Computed values

C2NiO6Zn (R-3) by PET-OMat-S (machine-learned potential) → bulk elastic modulus 121 GPa
Al4P3Sb (Amm2) by GFN1-xTB (tight binding) → bulk elastic modulus 72 GPa
Ca2SbSn (Amm2) by PET-OMAD-S (machine-learned potential) → bulk elastic modulus 40 GPa
Fe4Ni3 (Immm) by SevenNet-l3i5 (machine-learned potential) → bulk elastic modulus 153 GPa
Al7As3InP5 (Cm) by PET-OMAD-S (machine-learned potential) → bulk elastic modulus 74 GPa
GaInLu2O6 (P-6m2) by DFT (PBEsol) → bulk elastic modulus 174 GPa
CoFeO3 (R-3) by PET-OMat-S (machine-learned potential) → bulk elastic modulus 191 GPa
NiSi2 (Fm-3m) by DFT (PBE) → bulk elastic modulus 143 GPa
B2Nb (P6/mmm), constrained to the VB2 lattice by PET-MAD-S 1.6 (machine-learned potential) → bulk elastic modulus 545 GPa
Cd4SSeTe2 (P3m1) by MACE-MPA-0 (machine-learned potential) → bulk elastic modulus 38 GPa
GeIr2Pt2Si3 (Pm) by PET-OMat-S (machine-learned potential) → bulk elastic modulus 181 GPa
AlBiGaP (Pmm2), constrained to the GaAlPSb lattice by PET-OMat-S (machine-learned potential) → bulk elastic modulus 66 GPa
B3 MgTe by DFT (PBEsol) → bulk elastic modulus 36 GPa
GePd2Si (P21/m) by MACE-MPA-0 (machine-learned potential) → bulk elastic modulus 125 GPa
AlCoTi (I4mm) by DFT (PBEsol) → bulk elastic modulus 155 GPa
As2Be2Cu (P-3m1) by DFT-LDA → bulk elastic modulus 102 GPa